Calculated properties

ferroelectric orthorhombic HfO2, H interstitial defect next to O-site N (H_i–N_O), charge +2, at a 3-fold site of O, C1 symmetry, local vibrational mode: the 4th highest of 4, mainly a stretch of O-N / DFT-r2SCAN (remark: may lie within the host's longitudinal optical band) / share of the mode's kinetic energy (on the defect's N): 0.43 / share of the mode's kinetic energy (on an O 1.50 Å from the defect's N): 0.39 / share of the mode's kinetic energy (on the defect's H): 0.15
Si-rich a-SiN:H with 13 at.% H (Si52N56H16 model), reaction Si-Si + NH3 → Si-NH2 + H-Si of one molecule with one Si-Si bond, lowest obtained in a survey of bonds of the same type / r2SCAN on r2SCAN+rVV10 geometries (remark: barely checked against measurements; the glass is a bond-switching model; probably about 0.2 eV too low, to judge by coupled cluster on molecules; a higher saddle may lie on the way) / transition-state energy (relative to the free gas and the empty glass): 0.72 eV
Ga-adatom-stabilized clean GaN(0001)-(2×2) surface, reaction B(C2H5)3(g) → B(C2H5)2* + C2H5* (dissociative adsorption; B(C2H5)2 goes to the Ga adatom and C2H5 to the Ga rest atom) at an adatom and the nearest rest atom (bare Ga and bare Ga), surface cell area 1.05 nm² / r2SCAN+rVV10 / B-Ga distance at the transition state (a bond that the reaction forms): 2.25 Å / C-Ga distance at the transition state (a bond that the reaction forms): 2.13 Å / B-C distance at the transition state (a bond that the reaction breaks): 2.00 Å / lower bound on the transition state's imaginary frequency: 502 cm-1
amorphous In-Zn oxide (In:Zn = 1:5), O atom (bonded to 1 In and 3 Zn; 2.57 Å from the defect) at an O vacancy (charge +2; the missing O was bonded to 4 Zn; nearest metals Zn at 1.7 Å, Zn at 2.4 Å, Zn at 2.7 Å, Zn at 2.9 Å and In at 3.1 Å) / LAK on r2SCAN geometries (remark: such values missed their lab check; a learned potential made the glass; includes a lasting rearrangement of the glass; the sign means little, as η is near 1) / quadrupole coupling C_Q of ¹⁷O: -1.90 MHz
ordered Hf0.5Zr0.5O2 (space group P-1, #2), Pt interstitial defect (Pt_i), ordered alloy, chemical potentials referenced to the elemental phases / DFT-HSE06 (remark: a lower state may be missing; a hybrid suits this metal reservoir poorly; not checked against measurements) / formation energy with Fermi level in mid gap: 3.71 eV / most stable charge with Fermi level in mid gap: 2 e / formation energy with Fermi level at valence band top (charge +4): -3.39 eV / formation energy with Fermi level at valence band top (charge +2): -1.74 eV / formation energy with Fermi level at valence band top (charge 0): 5.13 eV / formation energy with Fermi level at valence band top (charge -2): 13.85 eV
rutile SnO2 (space group P4_2/mnm, #136), Sn-site Rh (Rh_Sn), charge 0, spin 1/2, about D2h symmetry, nucleus: O with 1 Rh at 1.97 Å and 2 Sn at 2.10 Å, 1.97 Å from the atom with the most spin, mean of 2 alike / DD-PBE0 on HSE06 geometries / isotropic ¹⁷O hyperfine coupling a: -8.22 MHz / axial ¹⁷O hyperfine coupling b (A∥ = a + 2b): -16.9 MHz / quadrupole coupling eQVzz/h of ¹⁷O: 5.81 MHz / net spin on the atom (in its Voronoi cell): 0.096 electrons
4H-SiC (space group P63mc), Sc on Si's site next to interstitial C, on the quasi-cubic site of Si, net spin 1 μB at charge 0 and 0 μB at charge -1, in a metastable form at charge -1 / HISS / mass-weighted displacement ΔQ between the charge states (0/-1): 1.10 amu^½ Å / largest displacement of an atom between the charge states (0/-1): 0.10 Å
amorphous InZnO_x (In/Zn = 2/1), In atom (bonded to 6 O; 3.47 Å from the defect) at an O vacancy holding one H (charge +1; as H on metal; the missing O was bonded to 3 In and 1 Zn; nearest metals In at 2.3 Å, In at 2.4 Å, In at 2.4 Å, Zn at 2.7 Å and In at 2.9 Å) / HSE06 on r2SCAN geometries (remark: such values missed their lab check, which had only other elements; a learned potential made the glass; the structure isn't a minimum in HSE06; includes a lasting rearrangement of the glass) / quadrupole coupling C_Q of ¹¹⁵In: -204 MHz
(Hf, C)-codoped Al0.75Sc0.25N in the layered hexagonal structure (buckling fixed at zero, 2.08% cation and 2.08% anion substitution, respectively), σ = 0, single SQS configuration, Al35Sc12HfCN47 / r2SCAN+rVV10 (remark: not checked against measurements) / energy relative to the wurtzite phase: 103.9 meV per formula unit
reaction Ni(tmeda)Cl2* → NiCl2* + tmeda* on Ni/Si-terminated NiSi(111) precovered with 2.6 Si per nm², 1.54 nm² cell, tmeda: tetramethylethylenediamine / harmonic transition-state theory on rev-vdW-DF2 (remark: this method missed its lab check on clean surfaces' barriers; the saddle has no imaginary mode on a rigid slab; the surface itself rearranges; DFT didn't follow the whole path; may be too fast, as any rise to the separated fragments isn't counted; further bonds break past the saddle) / log10 of the reaction probability per collision from the gas (300 °C): 0.0
wurtzite AlN, Al-site Mo (Mo_Al), charge state 0, total spin 1/2, point group approx. Cs / r2SCAN on HSE06 geometries (remark: the ground state is unsure) / net spin on all the Al atoms: 0.05 electrons / net spin on all the Mo atoms: 0.78 electrons / net spin on all the N atoms: 0.17 electrons
a shorted capacitor of wurtzite Al0.67Sc0.33N (0001) on Pt(111) and under Ti(0001), 8 cation planes thick, ordered alloy with zigzag chains of the rarer cation, fcc Pt and hcp Ti strained to fit the film, single domain, polarized away from the top interface / RPBE on r2SCAN+rVV10 geometries (remark: not checked against measurements; an electrode reconstructed; an interface reacted) / out-of-plane electric field in the film (negative if it opposes the polarization): 6.0 MV/cm